Calculations on an O atom (bonded to 3 In and 1 Ga; 3.33 Å from the defect) at interstitial H (charge +1; as a hydroxyl; nearest metals Ga at 2.4 Å, In at 2.6 Å, Zn at 2.6 Å, Ga at 2.8 Å and In at 3.1 Å) in amorphous phase of In-Ga-Zn-O with 3:2:1 cation stoichiometry with DFT-r2SCAN (remark: such values missed their lab check; a learned potential made the glass) yield a quadrupole coupling C_Q of ¹⁷O of -2.18 MHz and a field-gradient asymmetry η of 0.83. Calculations on the SiO2/4H-SiC(1-100) interface with one nearby Si atom replaced by C (4-fold C-coordinated site in 4H-SiC, 2.8 Å away from interface 1) with HISS (remark: one site in one model; one charge is only metastable; the same calculation in HSE06 missed its lab check) yield a transition level above valence band of 4H-SiC (0/-1) of 3.83 eV. Calculations on wurtzite AlN co-doped with Mg (16.7% of cation sites) and Si (16.7% of cation sites) ((0001) film, εxx = εyy = -2%, single SQS cell (Al32Mg8Si8N48)) with DFT-PBEsol (remark: not checked against measurements) yield a static permittivity perpendicular to c (at fixed strain) of 8.30 and a static permittivity along c (at fixed strain) of 9.71. With PBE0-D3(BJ)//ωB97X-D3(BJ), we obtain for the gas-phase dissociative electron attachment e⁻ + MoCl2(NCMe) → MoCl(NCMe) + Cl⁻ (NCMe: acetonitrile) (remark: not checked against measurements; a ground state's spin is unsure) a thermochemical threshold energy at 0 K of 0.69 eV. With r2SCAN+rVV10, we obtain for the reaction BuSH → SBu* + H* (by S-H scission; BuSH = butanethiol) on H/Co(0001) (θ = 1 ML, fcc hollows) (0.84 nm² surface unit cell) (remark: not checked against measurements) a reaction energy (from the separated reactants to the adsorbed products) of 0.17 eV. Calculations on the reaction SiHCl3(g) → SiHCl2* + Cl* (dissociative adsorption) at the two atoms of one dimer (bare Si and bare Si) on otherwise hydrogen-covered silicon (001)-(2×1) surface (surface cell area 2.36 nm²) with HSE06-D3(BJ)//r2SCAN+rVV10 with a ωB97M-V cluster correction (remark: not checked against measurements) yield an adsorption energy before reaction (negative if bound) of -0.50 eV and a reaction energy (from the separated reactants to the product) of -2.54 eV. Calculations on the reaction RuO4 → RuO2* + O* + O* (in which further bonds part too) on clean TiN(100) (A = 1.16 nm², P = 10 Pa) with transition-state theory on optB88-vdW//r2SCAN+rVV10 (remark: r2SCAN+rVV10 missed its lab check on sticking probabilities; a higher saddle may lie on the way; other bonds change too; the adsorbed molecule has a nearly broken bond) yield a Arrhenius activation energy of the reaction from the adsorbed state (250 °C) of 1.64 eV, a log10 of the rate constant of the reaction from the adsorbed state in s⁻¹ (250 °C) of -3.0 and a log10 of the forward rate per site in s⁻¹, ignoring the reverse reaction (250 °C) of -3.0. With rev-vdW-DF2, we obtain for the reaction Al3Sc(s) + AlI3(g) → ScI3(s) + 4 Al(s) (remark: this method missed its lab check, putting depositions too far uphill) an electronic reaction energy of -1.68 eV, a reaction free energy with each gas at 1 bar (200 °C) of -0.82 eV, a reaction free energy with each gas at 1 bar (300 °C) of -0.65 eV and a reaction free energy with each gas at 1 bar (400 °C) of -0.49 eV.